Calculated properties

Within HSEsol, hexagonal dipalladium silicide is found to have an electronic density of states near the Fermi level (within about 0.4 eV) of 0.163 states/eV per atom. Within HSE06 hybrid DFT, bromine substituting for oxygen (Br_O) in corundum-type divanadium trioxide (sublattice concentration 1/24) (remark: doubtful: the cell isn't fully relaxed) is found to have an electronic density of states near the Fermi level (within about 0.4 eV) of 0.052 states/eV per atom, a spin polarization around the Fermi energy of 100 %, a total magnetic moment per cell of 33 μB and a max. atomic spin moment m_s of 1.776 μB. Within r2SCAN+SOC, hafnium tantalum silicide (HfTa2Si2) (P4/mbm) is found to have an electronic density of states near the Fermi level (within about 0.4 eV) of 0.251 states/eV per atom. Within r2SCAN+SOC, intermetallic YZr5Zn6 (Immm) is found to have an electronic density of states near the Fermi level (within about 0.4 eV) of 0.633 states/eV per atom. Cadmium substituting for bismuth (Cd_Bi) in intermetallic BaPd4Bi2 (P4_2/mnm) (sublattice concentration 1/8) was studied in HSE12s, where its electronic density of states near the Fermi level (within about 0.4 eV) equals 0.425 states/eV per atom. A neutral bismuth monovacancy (V_Bi) in scandium bismuth selenide (Sc4BiSe2) (P2_1/m) (28-atom supercell) was studied in HSE03, where its electronic density of states near the Fermi level (within about 0.4 eV) equals 0.594 states/eV per atom. Within DFT-LDA, a neutral indium monovacancy (V_In) (next to 3 Bi and 9 In) in intermetallic In5Bi (R32) (24-atom supercell) is found to have an electronic density of states near the Fermi level (within about 0.4 eV) of 0.506 states/eV per atom. CoPt3Ni2Al6 (C2/m) was studied in AM05 (remark: not the ground state), where its electronic density of states near the Fermi level (within about 0.4 eV) equals 0.456 states/eV per atom, its spin polarization around the Fermi energy equals -9.21 % and its max. atomic spin moment m_s equals 0.655 μB. Within HSE12, a neutral Se vacancy (site 3 of 3) in Pt2Se3Te (P2/m) (24-atom cell) is found to have an electronic density of states near the Fermi level (within about 0.4 eV) of 0.216 states/eV per atom. Within DFT-LDA, Hf substituting for Ca in Ca2MgCu3Sn4 (C222) (1 in 6) is found to have an electronic density of states near the Fermi level (within about 0.4 eV) of 0.344 states/eV per atom. Within HISS, MoSiC2 (P1) is found to have an electronic density of states near the Fermi level (within about 0.4 eV) of 0.199 states/eV per atom. Hf3Ir3Co3Al2In (Imm2) was studied in BLYP, where its electronic density of states near the Fermi level (within about 0.4 eV) equals 0.445 states/eV per atom, its spin polarization around the Fermi energy equals 28.47 % and its max. atomic spin moment m_s equals 0.947 μB. Within GGA-PBEsol, boron substituting for carbon (B_C) in HfNb3CN2 (C2) (sublattice concentration 1/5) is found to have an electronic density of states near the Fermi level (within about 0.4 eV) of 0.396 states/eV per atom. W substituting for Mo in Ba2YMoO6 (Fm-3m) (1 in 4) was studied in GGA-PBEsol, where its electronic density of states near the Fermi level (within about 0.4 eV) equals 0.344 states/eV per atom. Yttrium substituting for tin (Y_Sn) in delta-AuSn (dopant: Y, 12.5%) was studied in mBEEF, where its electronic density of states near the Fermi level (within about 0.4 eV) equals 0.372 states/eV per atom. A neutral carbon monovacancy (v_C) (site 2 of 3) in tantalum vanadium carbide (Ta4V2C3) (P3m1) (36-atom supercell) was studied in r2SCAN+SOC, where its electronic density of states near the Fermi level (within about 0.4 eV) equals 0.494 states/eV per atom. A neutral gallium interstitial (Ga_i) in scandium gallium nitride (Sc7Ga3N2) (Cmmm) (24-atom supercell) was studied in DFT-LDA, where its electronic density of states near the Fermi level (within about 0.4 eV) equals 0.489 states/eV per atom. CaPd4In2Sn (R-3m) was studied in HSE06 hybrid DFT, where its electronic density of states near the Fermi level (within about 0.4 eV) equals 0.279 states/eV per atom. Within GGA-PBEsol, aluminum substituting for tin (Al_Sn) in Nb4SnC2P (P-6m2) (sublattice concentration 1/4) is found to have an electronic density of states near the Fermi level (within about 0.4 eV) of 0.417 states/eV per atom. intermetallic Au2AgIn2 (Pmmn) was studied in BEEF-vdW, where its electronic density of states near the Fermi level (within about 0.4 eV) equals 0.341 states/eV per atom. Within GGA-PBEsol, intermetallic CaMgIn (P4/nmm) is found to have an electronic density of states near the Fermi level (within about 0.4 eV) of 0.513 states/eV per atom. Within optB88-vdW, Zn substituting for Pd (13-fold site) in Pd3Au2Al (Cmmm) (5.56% Zn) is found to have an electronic density of states near the Fermi level (within about 0.4 eV) of 0.302 states/eV per atom. A neutral Pd vacancy in MgPd2Cu (P4/mmm) (32-atom cell) was studied in r2SCAN+SOC, where its electronic density of states near the Fermi level (within about 0.4 eV) equals 0.263 states/eV per atom. A substitutional palladium impurity (Pd_V) in vanadium metal (Im-3m) (sublattice concentration 1/32) was studied in GGA-PBEsol, where its electronic density of states near the Fermi level (within about 0.4 eV) equals 1.460 states/eV per atom.